Formula & Symmetry & Method & Result \\
\hline
Mn$_2$NbV$_3$O$_{12}$ & No. 6 & r2SCAN+U shifted to the HSE06 gap & refractive index at 589 nm (at 4° from a) 2.45; refractive index at 589 nm (along b) 2.46; refractive index at 589 nm (nearly perpendicular to the ab plane) 2.79 \\
Na$_3$POSe$_3$ & No. 36 & r2SCAN shifted to the HSE06 gap & refractive index at 589 nm (along a) 2.22; refractive index at 589 nm (along b) 2.18; refractive index at 589 nm (along c) 1.96 \\
β-NaGaO$_2$ & - & r2SCAN shifted to the HSE06 gap & refractive index at 589 nm (along a) 1.69; refractive index at 589 nm (along b) 1.69; refractive index at 589 nm (along c) 1.68 \\
C$_{18}$H$_{15}$Cl$_3$N$_2$Zn & No. 2 & r2SCAN+rVV10 shifted to the HSE06 gap & refractive index at 589 nm (at 45° from c) 1.62; refractive index at 589 nm (at 32° from b) 1.98; refractive index at 589 nm (at 38° from a) 2.20 \\
Sr$_6$AsN$_2$Cl$_3$ & No. 12 & r2SCAN+rVV10 shifted to the HSE06 gap & refractive index at 589 nm (perpendicular to the ab plane) 2.28; refractive index at 589 nm (along b) 2.35; refractive index at 589 nm (along a) 2.35 \\
BiIrS & No. 29 & r2SCAN shifted to the HSE06 gap & refractive index at 589 nm (along a) 5.26; refractive index at 589 nm (along b) 5.42; refractive index at 589 nm (along c) 5.06 \\
C$_{12}$H$_{16}$Br$_2$ & No. 14 & r2SCAN+rVV10 shifted to the HSE06 gap & refractive index at 589 nm (along b) 1.75; refractive index at 589 nm (at 39° from a) 1.86; refractive index at 589 nm (at 43° from c) 2.06 \\
Cs$_2$P$_3$ & No. 69 & r2SCAN+rVV10 shifted to the HSE06 gap & refractive index at 589 nm (along a) 3.61; refractive index at 589 nm (along b) 2.36; refractive index at 589 nm (along c) 4.23 \\